Calculated properties

When silver replacing gold (Ag<sub>Au</sub>) in Ni<sub>2</sub>AuSe<sub>3</sub> (P-3m1, No. 164) (1 out of 6) is calculated with r2SCAN+SOC, the DOS near E<sub>F</sub> (about ±0.4 eV) is 0.336 states/eV per atom.